crystal, space group, method, result
tetragonal RbNa₂AsS₄, I-42m, r2SCAN+rVV10, n(Rb 4p) per atom summed over filled states 6.0; centre of gravity of the occupied Rb 4p states with respect to the top of the valence band -9.66 eV; n(As 4s) per atom summed over filled states 1.4; centre of gravity of the occupied As 4s states with respect to the top of the valence band -12.52 eV; n(As 4p) per atom summed over filled states 2.7; n(S 3p) per atom summed over filled states 4.9
Ta4CoAs, P4/mcc, DFT-r2SCAN, n(As 4p) per atom summed over filled states 3.5; DOS-weighted average of E − E_F over occupied As 4p states -5.52 eV
rhombohedral Ba₃ZnPtO₆, R-3c, DFT-r2SCAN, n(Ba 5p) per atom summed over filled states 5.8; centre of gravity of the occupied Ba 5p states with respect to the top of the valence band -11.42 eV; n(Zn 3d) per atom summed over filled states 10; centre of gravity of the occupied Zn 3d states with respect to the top of the valence band -5.23 eV; n(Pt 5d) per atom summed over filled states 7.7; centre of gravity of the occupied Pt 5d states with respect to the top of the valence band -3.57 eV
AgMgIn2Te4, Fmm2, r2SCAN+rVV10, n(Ag 4d) per atom summed over filled states 9.9; DOS-weighted average of E − E_F over occupied Ag 4d states -4.65 eV; n(In 5s) per atom summed over filled states 1.3; DOS-weighted average of E − E_F over occupied In 5s states -6.14 eV; n(In 5p) per atom summed over filled states 1.7; n(Te 5s) per atom summed over filled states 1.7